Calculated properties

crystal  symmetry  system  functional  remark  result
wurtzite AlN  P63mc  Pd on Al's site, charge -1, spin 1, about Cs symmetry, nucleus: N with 3 Al at 1.81 to 1.85 Å and 1 Pd at 2.14 Å, 2.14 Å from the atom with the most spin, mean of 2 alike  DFT-HSE06  -  a_iso(¹⁴N) 3.80 MHz; ¹⁴N anisotropic hyperfine constant b (A∥ = a + 2b) 2.29 MHz; ¹⁴N quadrupole coupling constant e²qQ/h 1.06 MHz; EFG asymmetry (V_xx − V_yy)/V_zz 0.38; net unpaired spin inside the atomic Voronoi polyhedron 0.116 electrons; local s-channel spin population (PAW-sphere projection) 0.004 electrons
HfO2/SiO2 on Si0.75Ge0.25(001) strained to Si  -  Si dangling bond (backed by one Ge, one O and one Si) with added NH2 (charge 0; 0.3 Å into the amorphous SiO2 from the Si0.75Ge0.25/SiO2 interface at the channel's upper face; nearest its centre are N at 0.2 Å, H at 1.1 Å and H at 1.1 Å) in a stack  PBEsol on HSE06 geometries  atoms' shifts narrowly missed their lab check; one small model of the interface; the alloy is an ordered stand-in  defect-induced initial-state Si 2p core-level shift for one atom 1.5 Å from the defect center 0.09 eV; defect-induced initial-state O 1s binding-energy shift for one atom 2.8 Å from the defect center (lower-valued of 2 site types at that distance) -0.07 eV; defect-induced O 1s XPS binding energy shift in the initial-state approximation for the one atom of the higher-valued of 2 types located 2.8 Å from the center of the defect 0.07 eV; defect-induced initial-state O 1s core-level shift for one atom 2.9 Å from the defect center -0.01 eV; defect-induced initial-state Ge 2p core-level shift for one atom 3.0 Å from the defect center -0.09 eV; defect-induced initial-state O 1s core-level shift for one atom 3.2 Å from the defect center 0.12 eV
O diffusion along the Σ9 (114)[1-10] symmetric tilt grain boundary in bcc Mo  -  -  DFT-PBEsol  the same calculation in r2SCAN missed its lab check; the path in the bulk is nearly flat, and its top is unsure  activation energy difference relative to bulk diffusion, along the easiest direction 0.78 eV
bare Ta(110)  -  ordered monolayer of the sulfonic acid C18H38O3S (R-SO3H → RSO3* + ½ H2, R = octadecyl)  optB88-vdW on rev-vdW-DF2 geometries  this kind of calculation missed its lab check  energetically most favorable coverage on a per-molecule basis (out of 3.72, 4.35 and 5.21) 3.72 molecules/nm²
In-Ga-Zn oxide (amorphous, 5:1:6 metal atomic ratio)  -  Zn atom (bonded to 5 O; to 4 O without the defect; 2.43 Å from the defect) at an O vacancy holding one H (charge -1; as H on metal; the missing O was bonded to 4 In; nearest metals In at 1.5 Å, In at 2.1 Å, In at 2.2 Å, In at 2.5 Å and Zn at 3.7 Å)  DFT-r2SCAN  not checked against measurements; a learned potential made the glass; it may ionize in a larger cell; metals trap two of the electrons, and in HSE06 such forms are almost never as stable as charge +1; without the cell's charged background, about 0.2 eV higher per unit of positive charge; with the core hole its sign may differ  Zn 1s binding energy shift without final-state effects, relative to the Zn average in the defect-free film 0.05 eV; ΔE_B(Zn 1s, initial state) with respect to the same site in the defect-free cell -0.03 eV
corundum (Al2O3)  -  Ca–Si complex (CaAl–SiAl), charge -1, spin 1/2, about C1 symmetry, nucleus: Ca with 6 O at 2.06 to 2.29 Å, part of the defect, 3.1 Å from the atom with the most spin  DD-PBE0 on HSE06 geometries  this charge is never the stable one; the isotropic part lacks core polarization  A_iso(⁴³Ca) -0.02 MHz; anisotropic ⁴³Ca hyperfine constant b (A∥ = a + 2b) -0.10 MHz
the reaction RuH2(PF3)4* → RuH(PF3)4* + H* on Al-terminated RuAl(100) precovered with 2.5 CH3 per nm²  -  1.61 nm² cell  rev-vdW-DF2  this method missed its lab check on clean surfaces' barriers; any barrier to entering the layer is left out; only an estimate, as no saddle converged  TS energy vs. gas-phase reactant -0.71 eV
clean InAs(110) surface  -  etch step CH2F2(g) → CH2F (on 1 As) + F (on 1 In) (CH2F2 breaking its C-F bond), 1.57 nm² slab model  r2SCAN+rVV10  not checked against measurements  activation energy E_a with respect to the adsorbed reactant state 0.90 eV; E_TS (relative to separated reactants) 0.52 eV; energy barrier for the reverse reaction 1.25 eV; ΔE‡_overall (maximum of E_j − E_i with state j after state i) 0.90 eV
InAlP2  P-4m2  Pt substituting for In (PtIn)  DFT-HSE06  -  zero-phonon line (ZPL) for electron capture at q = 0 1.21 eV; d_FC (electron capture, initial charge state 0) 0.19 eV; average phonon energy ⟨ħω⟩ for electron trapping at a defect of charge 0 37 meV; S (Huang–Rhys, lower bound) for e⁻ capture at q = 0 5.3; classical energy barrier to non-radiative electron capture by the defect in charge state 0 1.35 eV; peak emission energy E_em for electron capture at charge 0 (if radiative) 1.02 eV
Si0.5Ge0.5(100)-(2×1):H surface (initially one H per dimer atom) with HCl added at a coverage of 1.6 nm⁻²  -  recoil ejection of H from the surface, primary knock-on atom H, 0.49 Å deeper than the outermost atom, 1 H–Ge bond to the slab, directed along the normal toward vacuum, 1.22 nm² cell, 0 K  DFT-r2SCAN  not checked against measurements  unrelaxed removal energy of neutral H (all atoms fixed) 3.17 eV
the aqueous cleavage of the Ge-Ge bond of Ge(GeH3)(OH)2-GeH3 (a cluster model of germanium) by water  -  1 further explicit water, in pure water, direct path with no adduct  r2SCAN-D4/SMD//B3LYP-D4  this method missed its lab check; the change with temperature is unreliable; ωB97M-V's barriers for Ge and SiGe are far above those from measured etch rates  base-10 logarithm of the per-bond Eyring rate (s⁻¹) in neat water at 80 °C -9.9; base-10 logarithm of the per-bond Eyring rate (s⁻¹) in neat water at 160 °C -6.9
bare tetragonal SrTiO3(001), SrO-ended  -  ordered monolayer of the sulfonic acid C12H26O3S (R-SO3H → RSO3* + H*, R = dodecyl, H* on a surface anion), molecules packed at 3.3 per nm², 1 to a cell  r2SCAN+rVV10 on rev-vdW-DF2 geometries  not checked against measurements  energy of reaction per attached molecule starting from the unfunctionalised substrate and the gas (negative if downhill) -3.95 eV
t-phase ZrO2 (space group P42/nmc) with 3.12 cation% Ga and 3.12 cation% V  -  unstressed, disorder represented by a single Zr30GaVO64 quasirandom cell  DFT (LDA)  the same calculation in r2SCAN+rVV10 missed its lab check  energy relative to the polar orthorhombic Pca2_1 phase -22.0 meV per formula unit
monoclinic HfO2  -  C–W complex (CO–WHf), charge +1, spin 1/2, on the O site with 4 Hf at a mean 2.20 Å, about C1 symmetry, nucleus: O with 1 W at 1.96 Å and 2 Hf at 2.15 to 2.16 Å, 2.62 Å from the atom with the most spin  DFT-HSE06  this charge is never the stable one  isotropic part of the ¹⁷O hyperfine tensor -10.4 MHz; ¹⁷O dipolar hyperfine coupling T (A∥ = a_iso + 2T) -5.11 MHz; C_Q(¹⁷O) -3.18 MHz; EFG asymmetry (V_xx − V_yy)/V_zz 0.23; net unpaired spin inside the atomic Voronoi polyhedron 0.028 electrons; local s-channel spin population (PAW-sphere projection) 0.001 electrons
reaction of adsorbed 1,5-cyclooctadiene with adsorbed O to give cyclo[CCH2CH2CHCHCH2CH2CH]* and OH* on Rh(100)  -  cod: 1,5-cyclooctadiene  harmonic transition-state theory on optB88-vdW//rev-vdW-DF2  the same calculation in rev-vdW-DF2 missed its lab check on barriers  log10 k_fwd (s⁻¹ per site, unit coverages) at 200 °C 3.8; log10 k_fwd (s⁻¹ per site, unit coverages) at 300 °C 5.3; log10 k_fwd (s⁻¹ per site, unit coverages) at 400 °C 6.4; log10(k_rev/s⁻¹) at 300 °C, per site at unit coverages 3.1
SiO2(101) (α-cristobalite, single SiOH: 4.9 nm⁻²)  -  O atom (in C4H13N2OSi; bonded to H and Si; accepting an H bond from O, donating an H bond to O) of the adsorbed product of the step O-SiH(NMe2)2* + H2O2 → O-Si(NMe2)2(OH)* + H2O (earlier: SiH(NMe2)3 binds at O-H and loses NMe2 as HNMe2), coverage 0.61 × 10¹⁴ cm⁻²  r2SCAN on r2SCAN+rVV10 geometries  the product may have lower forms  Bader atomic charge q(O) in the electronic ground state -1.49 e; Bader charge of O with the core hole (hole charge included) -1.03 e; extra electrons in the adsorbate's Bader volumes with the core hole relative to the ground state (overestimate of charge transfer) 0.12
the third transition state in the aqueous cleavage of the Si-O bond of Si(OH)F2-OSi(OH)3 (a cluster model of SiO2) by HO2⁻ (keeping its O-O bond)  -  3 further explicit waters, etchant at 1 mol/L, associative path; at this point: 3 H transfers  ωB97M-V/SMD//B3LYP-D4  -  Si-O Wiberg bond order (bond to the leaving group) 0.49; net atomic charge of the silicon centre from intrinsic atomic orbitals 1.87 e; q_IAO(leaving O) -1.00 e
first intermediate (INT1) of the Zr(OH)3-OZr(OH)3 + HF2⁻ reaction in water (Zr–O bond cleavage, cluster model of ZrO2)  -  1 further explicit water, etchant at 1 mol/L, a path on which the metal first binds the new group; at this point: with the bond whole and a new group other than water on the metal  B3LYP-D4/C-PCM  -  Zr-O bond distance (bond to the leaving group) 1.974 angstrom; new Zr–F bond length 2.005 angstrom; angle between the newly formed bond and the leaving-group bond 98 degrees
HfZrO4  Pc  Al–Ti complex (AlHf–TiHf), polar orthorhombic phase, Hf and Zr in alternate (001) planes, charge 0, spin 1/2, about C1 symmetry, nucleus: Ti with 7 O at 1.84 to 2.71 Å, part of the defect, 2.71 Å from the atom with the most spin  r2SCAN on HSE06 geometries  transition-metal guests' couplings missed their lab check; a lower, rearranged state exists; in a test radical the isotropic part was over 25% off the all-electron value  isotropic hyperfine parameter a for ⁴⁷Ti 1.44 MHz; ⁴⁷Ti anisotropic hyperfine coupling b (A∥ = a + 2b) -0.06 MHz
In–P oxidation by H2O2(aq) in InP modeled as the In(OH)2(H2O)-PH2 cluster  -  4 extra explicit H2O, [etchant] = 1 M, multistep oxidation pathway  ωB97M-V/SMD//B3LYP-D4  this method missed its lab check; includes the metal's uptake of water; the metal may hold too few waters  ΔE_el(separated reactants → reactant complex) -89.7 kJ mol⁻¹; electronic energy of the first intermediate relative to the separated reactants (with the bond whole and no new group other than water on the metal after the oxidant has split) -405.5 kJ/mol; electronic energy of the second saddle point (2 H transferred) relative to the separated-reactant asymptote -357.7 kJ mol⁻¹; electronic energy of the second intermediate relative to the separated reactants (with the bond whole and no new group other than water on the metal after the oxidant has split) -374.1 kJ/mol; relative electronic energy of TS3 (In-P scission, separated reactants set to zero) -368.2 kJ mol⁻¹; electronic energy of the product complex relative to the isolated reactants -497.6 kJ mol⁻¹
amorphous Ga-Zn mixed oxide with a molar Ga-to-Zn ratio of 1:5  -  O atom (bonded to 1 Ga and 3 Zn; 2.99 Å from the defect) at an O vacancy (charge +2; the missing O was bonded to 1 Ga and 3 Zn; nearest metals Zn at 2.2 Å, Zn at 2.4 Å, Zn at 2.8 Å, Ga at 2.9 Å and Ga at 3.1 Å)  DFT-r2SCAN  not checked against measurements; a learned potential made the glass; includes a lasting rearrangement of the glass; without the cell's charged background, about 0.2 eV higher per unit of positive charge; with the core hole its sign may differ  O 1s binding energy shift without final-state effects, relative to the O average in the defect-free film 0.15 eV; ΔE_B(O 1s, initial state) with respect to the same site in the defect-free cell 0.10 eV
4H-SiC  P63mc  B–Sc complex (BC–ScSi), 4H polytype, charge -1, spin 1/2, on the hexagonal site of C and the quasi-cubic site of Si, about Cs symmetry, nucleus: Si with 4 C at 1.88 to 1.89 Å, 3.28 Å from the atom with the most spin  DD-PBE0 on HSE06 geometries  the isotropic part lacks core polarization  ²⁹Si a_iso -14.6 MHz; b(²⁹Si) (A∥ = a + 2b) -0.75 MHz
FE Hf0.5Zr0.5O2(001) (Pca2_1) between Si-terminated CoSi2(001) plates with no voltage across them  -  8 cation planes thick, ordered alloy, fluorite-type CoSi2 strained to fit the film, abrupt single-domain model, polarization counted from cubic fluorite, with 1/2 N added for each outermost cation at its top interface, at the top electrode  PBEsol with a finer k-mesh on r2SCAN+rVV10 geometries  the same calculation in r2SCAN+rVV10 missed its lab check; the electrode is strained by up to 5.1%; includes any change in the interface's bonding  ΔΦ_B for electrons (P away from electrode − P toward electrode) 0.25 eV
short-circuited Pd(001)/PbZr0.5Ti0.5O3(001)/Pd(001) capacitor with a tetragonal P4mm film  -  16 cation planes thick, ending in (Zr,Ti)O2 below and PbO above, ordered alloy, fcc Pd strained to fit the film, single domain, polarized away from the top interface, at the interface that the polarization points toward  r2SCAN+rVV10  not checked against measurements; an interface reacted  number of contacts from film O to electrode Pd, normalized by interface area 12.6 per nm²; d_min(O_film–Pd_electrode) 2.38 angstrom; average O–Pd contact length (O in the film, Pd in the electrode) 2.38 angstrom; number of contacts from film Zr to electrode Pd, normalized by interface area 12.6 per nm²; d_min(Zr_film–Pd_electrode) 2.84 angstrom; average Zr–Pd contact length (Zr in the film, Pd in the electrode) 2.84 angstrom